Computed values

Ho₂PdGe₆ in Amm2 by r²SCAN => middle principal plasma frequency normalised by the highest 0.90, flat-surface solar absorptance 38 %, daylight transmittance at a film thickness of 10 nm 22 %, plasmonic quality factor −ε1/ε2 at 633 nm 0.12, R(633 nm) 61 %, reflectance difference between polarizations at 633 nm 18 points
Pd₂PtHgIn₂ in Pmc2₁ by r²SCAN => middle principal plasma frequency normalised by the highest 0.94, flat-surface solar absorptance 30 %, daylight transmittance at a film thickness of 10 nm 48 %, plasmonic quality factor −ε1/ε2 at 800 nm 4.02, R(800 nm) 90 %, reflectance difference between polarizations at 800 nm 1 points
Ti₃W₄Si₄N₁₃ in P3̄m1 by r²SCAN => middle principal plasma frequency normalised by the highest 1, flat-surface solar absorptance 62 %, daylight transmittance at a film thickness of 200 nm 0.00 %, plasmonic quality factor −ε1/ε2 at 555 nm 0.00, R(555 nm) 28 %, reflectance difference between polarizations at 555 nm 11 points
LiAl₅ in Cmcm by r²SCAN => middle principal plasma frequency normalised by the highest 0.98, flat-surface solar absorptance 13 %, daylight transmittance at a film thickness of 10 nm 9 %, plasmonic quality factor −ε1/ε2 at 633 nm 1.62, R(633 nm) 86 %, reflectance difference between polarizations at 633 nm 8 points
Ni₂Ir₂Pt in I4/mmm by r²SCAN => middle principal plasma frequency normalised by the highest 1, flat-surface solar absorptance 23 %, daylight transmittance at a film thickness of 10 nm 14 %, plasmonic quality factor −ε1/ε2 at 633 nm 0.92, R(633 nm) 77 %, reflectance difference between polarizations at 633 nm 2 points
Pr₂ZnSb₄ in P4̄m2 by r²SCAN => middle principal plasma frequency normalised by the highest 1, flat-surface solar absorptance 48 %, daylight transmittance at a film thickness of 10 nm 29 %, plasmonic quality factor −ε1/ε2 at 633 nm 0.00, R(633 nm) 45 %, reflectance difference between polarizations at 633 nm 1 points
HfTaC₂ in R3̄m by r²SCAN => middle principal plasma frequency normalised by the highest 0.96, flat-surface solar absorptance 44 %, daylight transmittance at a film thickness of 10 nm 59 %, plasmonic quality factor −ε1/ε2 at 633 nm 0.04, R(633 nm) 32 %, reflectance difference between polarizations at 633 nm 1 points
Cu₉Al₃Ge in P4̄3m by r²SCAN => middle principal plasma frequency normalised by the highest 1, flat-surface solar absorptance 30 %, daylight transmittance at a film thickness of 10 nm 21 %, plasmonic quality factor −ε1/ε2 at 633 nm 0.54, R(633 nm) 67 %, reflectance difference between polarizations at 633 nm 0 points
Mg₇Si₂B₁₀ in Pmn2₁ by r²SCAN => middle principal plasma frequency normalised by the highest 0.68, flat-surface solar absorptance 38 %, daylight transmittance at a film thickness of 10 nm 36 %, plasmonic quality factor −ε1/ε2 at 633 nm 0.43, R(633 nm) 56 %, reflectance difference between polarizations at 633 nm 17 points
La₈Pt₃Te₅ in R3̄m by r²SCAN => middle principal plasma frequency normalised by the highest 0.90, flat-surface solar absorptance 64 %, daylight transmittance at a film thickness of 10 nm 65 %, plasmonic quality factor −ε1/ε2 at 633 nm 0.00, R(633 nm) 20 %, reflectance difference between polarizations at 633 nm 1 points
Mg2ZnGa in I4/mcm by r²SCAN => middle principal plasma frequency normalised by the highest 1, flat-surface solar absorptance 15 %, daylight transmittance at a film thickness of 10 nm 17 %, plasmonic quality factor −ε1/ε2 at 532 nm 1.90, R(532 nm) 84 %, reflectance difference between polarizations at 532 nm 4 points
Ta₅Se₈ in P3̄m1 by r²SCAN => middle principal plasma frequency normalised by the highest 1, flat-surface solar absorptance 49 %, daylight transmittance at a film thickness of 10 nm 47 %, plasmonic quality factor −ε1/ε2 at 633 nm 0.09, R(633 nm) 48 %, reflectance difference between polarizations at 633 nm 15 points